Computed values

1. zinc-blende Si0.5Ge0.5, O in an interstitial position adjacent to a substitutional Ga impurity at the Si site, an ordered alloy, charge -1, atom: Ge with 1 O at 1.82 Å, 2 Si at 2.36 to 2.37 Å and 1 Ga at 2.39 Å, 1.8 Å from the defect: r²SCAN ΔSCF (remark: such values missed their lab check; one k-point can split like atoms by about 0.3 eV) Ge 2p BE shift due to initial-state effects, relative to the perfect lattice -0.49 eV, final-state relaxation contribution to the Ge 2p BE shift from the perfect-lattice value 0.21 eV
2. bond scission of adsorbed CH2CHC that gives CHCHC* and H* on platinum (111): harmonic transition-state theory on r²SCAN+rVV10//rev-vdW-DF2 (remark: the same calculation in rev-vdW-DF2 missed its lab check on barriers) log10(k_f/s⁻¹) at 200 °C 3.8, log10(k_f/s⁻¹) at 300 °C 5.5, log10(k_f/s⁻¹) at 400 °C 6.7, log₁₀(k_−1/s⁻¹), reverse step, per site with θ = 1 for each reacting adsorbate, T = 300 °C 6.0
3. rock salt AlN with Be on 4.17% of the cation sites and Si on 4.17% of the cation sites, stress-free, one quasi-random Al44Be2Si2N48 cell: r2SCAN meta-GGA (remark: the same calculation in r2SCAN+rVV10 missed its lab check) energy referenced to the wurtzite polymorph 392.5 meV per formula unit
4. extra Ir atom in organosilicate glass (SiCOH) with CH2 as a quarter of its bridges, q = -1, midgap Fermi level, mean over the most stable site in each supercell: HSE06 on r²SCAN geometries (remark: not checked against measurements; the glass is a bond-switching model) solution energy with a gas-phase Ir atom as reference -2.20 eV
5. 180°-rotated ZnBr2 homobilayer of CdI2 type in the AbC AcB stacking, stacking listed bottom to top, anions in uppercase: optB86b-vdW (remark: not checked against measurements) potential step ΔV (upper minus lower vacuum) 5.9 mV, interlayer shear mode frequency in the rigid-layer approximation 13.7 cm^-1, interlayer breathing mode frequency in the rigid-layer approximation 28.7 cm^-1, interlayer electrostatic potential difference (top minus bottom, averaged over each layer's atoms) 6.2 mV
6. GaMe3 adsorbed on fluorinated monoclinic ZrO2(001), with 7.5 bridging F per nm², molecular adsorption, coverage 0.93 nm⁻²: r²SCAN+rVV10 net atoms-in-molecules (Bader) charge on the adsorbate 0.07 e, vacuum-level change caused by the adsorbate -0.01 eV
7. hexagonal Re [No. 194], unsupported nanowire of diameter 1.05 nm with its axis along [10-10], made, periodic cell containing 28 atoms: r2SCAN meta-GGA (remark: magnetic here, unlike the bulk, perhaps spuriously; functionals differ widely on its moments) electronic density of states at the Fermi energy, N(E_F) 0.834 states/(eV atom)
8. SiO2(101) (α-cristobalite, 4.9 OCH3 nm⁻²), C atom (in CH3; bonded to 3 H, and to C of the surface) of reacted AlMe3 (split into C2H6Al (on O) and C2H6 (with CH3 from the slab, with no bond to the surface)), adsorption density 0.61 nm⁻²: r²SCAN ΔSCF on r²SCAN+rVV10 geometries (remark: not checked against measurements; other products may be lower) shift in C 1s binding energy from that of C bonded to 3 H and Al in gaseous trimethylaluminum (TMA) -0.31 eV, C 1s core-electron binding-energy shift excluding final-state relaxation, relative to C coordinated by 3 H and Al in gas-phase AlMe₃ 0.13 eV, final-state part of the C 1s binding-energy shift vs. C bonded to 3 H and Al in gas-phase TMA -0.44 eV
9. Zn2SiO4 in the amorphous state, reaction Zn-O + CH3OH → Zn-OCH3 + H-O of one molecule with one Zn-O bond, one typical site: 1.97 Å bond, attacked Zn with 4 O neighbors, leaving O with 1 Si and 2 Zn neighbors, angles to the bond 117° and 130°: r²SCAN+rVV10 (remark: a learned potential made the glass; other bonds change too; rough, as the saddle's unstable mode wasn't resolved; leaves out any barrier to the bond's final parting; includes a lasting rearrangement of the glass) zero-point energy (ZPE) contribution to the transition state energy, referenced to the isolated molecule and the empty glass 0.05 eV
10. adjacent substitutional niobium (on the tungsten site) and phosphorus (on the sulfur site) in free-standing monolayer 2H-WS2: r²SCAN+rVV10 (remark: such values missed their lab check) acceptor ionization energy (0/−) 0.60 eV, trap depth E_c − E_t (0/−) 1.37 eV, defect level ε(0/-1) with respect to the vacuum level -5.35 eV, trap level E_t − E_v (−/2−) 1.74 eV, trap depth E_c − E_t (−/2−) 0.23 eV, defect level ε(-1/-2) with respect to the vacuum level -4.21 eV
11. hexagonal GaN, native N interstitial adjacent to a substitutional Sc impurity at the Ga site, charge 0, spin 1/2, about C1 symmetry, nucleus: Ga with 4 N at 1.84 to 1.93 Å, 1.84 Å from the atom with the most spin: HSE06 hybrid DFT (remark: the isotropic part lacks core polarization) A_iso(⁶⁹Ga) -69.2 MHz, ⁶⁹Ga anisotropic hyperfine parameter b (A∥ = a + 2b) 1.64 MHz
12. amorphous indium gallium oxide with an atomic In:Ga ratio of 1:1, In atom (bonded to 5 O; 2.71 Å from the defect) at interstitial H (charge -1; as a hydroxyl; nearest metals Ga at 2.5 Å, In at 2.5 Å, In at 2.7 Å, In at 2.7 Å and In at 2.8 Å): LAK on r²SCAN geometries (remark: such values missed their lab check, which had only other elements; a learned potential made the glass; it may ionize in a larger cell; metals trap two of the electrons, and in HSE06 such forms are almost never as stable as charge +1; includes a lasting rearrangement of the glass) ¹¹⁵In C_Q 175 MHz
13. aqueous conversion of [Zr(C4H2O4)(OH)2(H2O)2] (octahedral, singlet, ligand bound by 2 carboxyl O) to [Zr(C4H3O4)(OH)3(H2O)3] (capped octahedral, singlet, ligand bound by 1 carboxyl O, protonated at carboxyl O), balanced by liquid water; ligand, in any protonation state: maleate: ωB97M-V/SMD//B3LYP-D4 with 12 explicit outer waters and a learned potential's vibrations (remark: not checked against measurements; unsure by about 10 kJ/mol) standard Gibbs free energy change at 25 °C 28.0 kJ mol⁻¹
14. rhombohedral Bi2Se3 [R-3m], Ag on Bi's site, in the growth that favours it most, with chemical potentials relative to the elements of -0.21 eV for Ag and -1.06 eV for Bi: r²SCAN+rVV10 with HSE06 band edges (remark: not checked against measurements) formation energy at the VBM for charge state -1 1.25 eV, formation energy at the VBM for charge state -2 1.31 eV, defect formation enthalpy with the Fermi energy at midgap 0.50 eV
15. β-Ga2O3 [C2/m], Ca on Ga's site next to Cl on O's site, charge +1, spin 1/2, on the O site with 3 Ga at a mean 1.91 Å and the Ga site with 6 O at a mean 2.00 Å, about C1 symmetry, nucleus: Ga with 4 O at 1.83 to 1.87 Å, 4.32 Å from the atom with the most spin: HSE06 hybrid DFT (remark: the isotropic part lacks core polarization) principal value of A(⁶⁹Ga) closest to zero -2.51 MHz, gallium-69 hyperfine parameter along the principal axis of second-strongest coupling -6.60 MHz, gallium-69 hyperfine parameter along the principal axis of strongest coupling -7.10 MHz
16. reaction Ni(Cp)* + H* → Ni* + CpH* on Al-terminated NiAl(100): harmonic transition-state theory on RPBE//rev-vdW-DF2 (remark: the saddle is only one stage's, and another may be higher; DFT didn't follow the whole path) log₁₀(k_1/s⁻¹), forward step, per site with θ = 1 for each adsorbed reactant, T = 200 °C -6.6, log₁₀(k_1/s⁻¹), forward step, per site with θ = 1 for each adsorbed reactant, T = 300 °C -3.6, log₁₀(k_1/s⁻¹), forward step, per site with θ = 1 for each adsorbed reactant, T = 400 °C -1.5, log₁₀(k_−1/s⁻¹), reverse step, per site with θ = 1 for each reacting adsorbate, T = 300 °C 0.9